{"formula": "Mg1 Pt1 Sb1 Zn1", "sg": "F-43m, cubic", "xc": "N12", "min. optical phonon freq. at Γ (imag. as negative) [cm⁻¹]": 62.53}
{"formula": "Au2 Na2 Te4 Th1", "sg": "C2/m, monoclinic", "xc": "PBEsol", "min. optical phonon freq. at Γ (imag. as negative) [cm⁻¹]": 28.44}